{"formula": "HfMnN2", "sg": "P3m1", "xc": "DFT (r2SCAN)", "K_0 [GPa]": 184}